Compound; Symmetry; Case; Method; Result
layered perovskite Ti2Ca3O7; -; at 300 K; r²SCAN; "lattice thermal conductivity 3.5 W/(m K); isotopically pure lattice thermal conductivity 3.5 W/(m K); lattice thermal conductivity in 100 nm grains 3.0 W/(m K); lattice thermal diffusivity 1.3 mm²/s; isochoric heat capacity 2.75 MJ/(m³ K); heat capacity weighted anharmonic linewidth percent of frequency 3.8"
InCo4CuSe8; F-43m, No. 216; at 300 K; r²SCAN; "frequency below which heat is carried (50%) 45 cm-1; frequency below which heat is carried (90%) 112 cm-1"